Calculated properties

[HSE06 ΔSCF on r2SCAN+rVV10 geometries] amorphous InGaZnO4 with 6.9 OH groups/nm², O atom (in C4H13N2OZr; bonded to H and Zr; accepting an H bond from O) of the adsorbed product of the step O-Zr(NMe2)3* + H2O → O-Zr(NMe2)2(OH)* + HNMe2 (earlier: Zr(NMe2)4 binds at O-H and loses NMe2 as HNMe2), θ = 0.86 nm⁻² (remark: not checked against measurements; one small patch, and a learned potential made the glass; the surface is metastable, as it has a lower form; the product may have lower forms): O 1s XPS peak shift in binding energy, referenced to O with 2 bonded H neighbours in H2O vapour = -3.87 eV
[LAK on r2SCAN geometries] As-doped diamond (Fd-3m) with [As] = 1.4×10²¹ cm⁻³ (0.781 at.% on C sites), without spin-orbit coupling, periodic arrangement of neutral dopant atoms, undoped bulk r2SCAN cell dimensions (remark: not checked against measurements): theoretical energy gap of the pure host crystal = 4.749 eV